subsurface interstitial S under the Si/Ti-terminated Ti5Si3(0001) surface (2.1 S atoms/nm², most stable site up to 2.15 Å deep) was studied in rev-vdW-DF2, where its vibrational frequency of S in the fixed host (lowest of three modes) equals 342 cm⁻¹, its vibrational frequency of S in the fixed host (middle of three modes) equals 372 cm⁻¹ and its vibrational frequency of S in the fixed host (highest of three modes) equals 376 cm⁻¹.